Simulation summary

At the r2SCAN+rVV10 level, Y4Te5Se (C2/m, no. 12) shows a V_zz at the Se nucleus of -3.10 ×10²¹ V/m² and an EFG asymmetry parameter η at the Se site of 0.36.

According to r2SCAN+U, Li2VSiO5 (P4/nmm) has a V_zz at the Li nucleus of 0.28 ×10²¹ V/m², an EFG asymmetry parameter η at the Li site of 0.01, a Li quadrupolar coupling magnitude of 0.267 MHz, a highest nuclear quadrupole resonance frequency of lithium of 0.134 MHz, a V_zz at the V nucleus of 11.5 ×10²¹ V/m² and an EFG asymmetry parameter η at the V site of 0.00.

According to DFT (r2SCAN), Er2Rh3Si (R-3m) has a V_zz at the Rh nucleus of 10.7 ×10²¹ V/m², an EFG asymmetry parameter η at the Rh site of 0.80, a V_zz at the Si nucleus of -3.02 ×10²¹ V/m² and an EFG asymmetry parameter η at the Si site of 0.00.

According to DFT (r2SCAN), HfNi2P2 (P-3m1, no. 164) has a V_zz at the Hf nucleus of -3.24 ×10²¹ V/m², an EFG asymmetry parameter η at the Hf site of 0.00, a Hf quadrupolar coupling magnitude of 264 MHz, a highest nuclear quadrupole resonance frequency of hafnium of 56.5 MHz, a V_zz at the Ni nucleus of 3.33 ×10²¹ V/m² and an EFG asymmetry parameter η at the Ni site of 0.00.